DFT results

Compound & Functional & Remark & Result \\
\hline
a-Si–Te–Se (27 at.% Si, 37 at.% Te and 36 at.% Se) & r2SCAN with HSE06's shift & a learned potential made the glass & refractive index at 1550 nm 2.579 \\
amorphous Zn50Ga27Si17Ge6 oxide & r2SCAN with HSE06's shift & a learned potential made the glass & refractive index at 633 nm 1.823 \\
a-TaBaScSiOx (Ta:Ba:Sc:Si = 52:25:15:8) & r2SCAN+rVV10 & a learned potential made the glass & density 6.360 g/cm³; elastic modulus (E) 75.6 GPa; average cation CN 6.21; mean bond length 2.245 angstrom; formation energy -3.25 eV atom⁻¹ \\
amorphous In37Si26Sn20Zn17 oxide & r²SCAN & a learned potential made the glass & ε(0) 11.9 \\
a-Ag–Sb–Se (22 at.% Ag, 6 at.% Sb and 72 at.% Se) & r2SCAN with HSE06's shift & a learned potential made the glass & refractive index at 1550 nm 3.717 \\
a-InSnWOx (In:Sn:W = 53:27:20) & r2SCAN with HSE06's shift & a learned potential made the glass & calculated optical gap E_opt from Tauc extrapolation 3.20 eV; refractive index at 633 nm 2.080 \\
a-LaSiOx (La:Si = 75:25) & r²SCAN & a learned potential made the glass & ε(0) 20.5 \\
a-In-Sn-Zn-O (cation ratio In:Sn:Zn = 59:21:20) & r2SCAN+rVV10 & a learned potential made the glass & density 6.629 g/cm³; elastic modulus (E) 112 GPa; average cation CN 5.45; mean bond length 2.115 angstrom; formation energy -1.73 eV atom⁻¹ \\